First-principles data

At the r2SCAN level, Zn2Hg2MgTe5 in Cm shows a lattice constant a of 7.784 Å, a lattice constant b of 4.494 Å and a lattice constant c of 18.65 Å.

At the PBEsol level, Zn substituting for Pd (4-fold site) in La2FePd3As4 in C222 (1 in 9) (remark: not the ground state) shows a lattice constant a of 6.122 Å, a lattice constant b of 6.134 Å, a lattice constant c of 9.943 Å, a mean distance from the doped site to its 4 nearest neighbours of 2.491 Å and a change in volume per atom of 0.089 %.

At the r²SCAN+rVV10 level, niobium replacing molybdenum in MoW2Te6 in P-6m2 (1 of 4 replaced) shows a lattice constant a of 3.551 Å, a mean distance from the doped site to its 6 nearest neighbours of 2.766 Å and a change in volume per atom of 0.440 %.

According to r2SCAN, AlRu6Ti5 in Immm has a lattice constant a of 4.313 Å, a lattice constant b of 6.112 Å and a lattice constant c of 12.95 Å.

According to r2SCAN, mercury replacing copper (next to 4 As and 6 Cu) in Cu4CaAs2 in R-3m (1 of 16 replaced) has a lattice constant a of 4.135 Å, a lattice constant c of 23.08 Å, a mean distance from the doped site to its 10 nearest neighbours of 2.755 Å and a change in volume per atom of 2.664 %.

According to r2SCAN, Li substituting for Mg (site 5 of 5) in Mg15Y in P-6m2 (1 in 30) has a lattice constant a of 6.490 Å, a lattice constant c of 10.27 Å, a mean distance from the doped site to its 12 nearest neighbours of 3.204 Å and a change in volume per atom of -0.291 %.

At the PBEsol level, Mn substituting for Cu (site 4 of 4) in Pt3Cu4Al in R3m (25% Mn) shows a lattice constant a of 2.730 Å, a lattice constant c of 50.33 Å, a mean distance from the doped site to its 12 nearest neighbours of 2.655 Å and a change in volume per atom of 1.523 %.

At the r2SCAN level, palladium replacing platinum (site 1 of 2) in AlPt3 in I4/mcm (1 of 24 replaced) shows a lattice constant a of 5.465 Å, a lattice constant c of 7.899 Å, a mean distance from the doped site to its 12 nearest neighbours of 2.764 Å and a change in volume per atom of -0.059 %.

According to r²SCAN+rVV10, rhenium replacing bismuth in kawazulite (Bi2Te2Se) (1 of 14 replaced) has a lattice constant a of 4.294 Å, a lattice constant c of 30.57 Å, a mean distance from the doped site to its 6 nearest neighbours of 2.672 Å and a change in volume per atom of -1.852 %.

According to r2SCAN, P substituting for S (site 1 of 2) in Pb7S3Se4 in C2/m (1 in 9) has a lattice constant a of 7.440 Å, a lattice constant b of 4.267 Å, a lattice constant c of 24.88 Å, a mean distance from the doped site to its 6 nearest neighbours of 2.916 Å and a change in volume per atom of -0.565 %.

According to r2SCAN, chalcopyrite cadmium silicon phosphide has a lattice constant a of 5.694 Å, a lattice constant c of 10.48 Å, a density of 3.957 g/cm³, a mean distance to the nearest neighbour of 2.334 Å and a mean distance from P to its 4 nearest neighbours of 2.411 Å. When it is measured, a = 5.678, c = 10.431 Å (chalcopyrite, 298 K) and the density is 4 g/cm³ (chalcopyrite).

According to r2SCAN, Ga4P2AsSb in Pm has a lattice constant a of 6.953 Å, a lattice constant b of 4.016 Å and a lattice constant c of 6.963 Å.